- dissociative electron attachment to gas-phase HCOOH yielding H⁻ and HOCO, parent molecule: formic acid: r2SCAN-D4//ωB97X-D3(BJ) (remark: not checked against measurements) thermodynamic threshold (T = 0 K) 3.39 eV